{"compound": "Hf₂Ir₃Ni₃", "space_group": "No. 47", "system": "+1.5% biaxial strain in the (010) plane", "method": "LDA", "D(E) averaged from about 0.2 eV below to about 0.2 eV above EF [states/eV per atom]": 0.906}
{"compound": "HfSnTe4", "space_group": "P-3m1", "system": "at 4 GPa", "method": "r2SCAN+D3(BJ)", "cell length a [Å]": 3.954, "unit-cell edge length c [Å]": 25.22, "mass density [g/cm³]": 7.855, "average nearest-neighbor distance ⟨dNN⟩ [Å]": 2.874, "shortest Sn nearest-neighbour distance [Å]": 2.889, "maximum first-shell Sn–neighbour separation r_max [Å]": 2.901}
{"compound": "In₂Si₂S₅O", "space_group": "No. 8", "method": "PBEsol", "directionally averaged hole effective mass (harmonic mean) [m_0]": 0.755, "shear modulus (VRH average) [GPa]": 32.56, "Young's modulus E in the Hill approximation [GPa]": 83.49, "Poisson's ratio (Hill)": 0.282, "longitudinal wave velocity of the polycrystalline aggregate [km s⁻¹]": 5.299}
{"compound": "XeF₂", "space_group": "No. 139", "method": "HSE06+D3", "remark": "without LO-TO splitting", "highest phonon wavenumber at q = 0 (without LO–TO splitting) [cm-1]": 521}